Calculated properties

monoclinic hafnium oxide, F-S pair (F_O–S_O), charge 0, spin 1/2, on the O site with 3 Hf at a mean 2.08 Å and the O site with 3 Hf at a mean 2.08 Å, about C1 symmetry, nucleus: Hf with 5 O at 2.12 to 2.20 Å, 1 F at 2.30 Å and 1 S at 2.40 Å, with the most spin; hybrid DFT (HSE06) (remark: hardly checked against measurements for such a metal; this charge is never the stable one; the orbital term is left out, and may be large; the isotropic part lacks core polarization); A_iso(¹⁷⁷Hf): -38.1 MHz; ¹⁷⁷Hf anisotropic hyperfine parameter b (A∥ = a + 2b): -6.79 MHz